| compound | symmetry | method | formation enthalpy [eV atom⁻¹] |
|---|---|---|---|
| Sr2CuPtO6 | P21/c | r²SCAN+U | -1.69 |
| La2Rh5Cu2Sb | P4/mbm | DFT-r2SCAN | -0.54 |
| LaThSe2 | R-3m | r²SCAN+rVV10 | -2.00 |
| TlAgZrSe3 | P21/m | r²SCAN+rVV10 | -0.96 |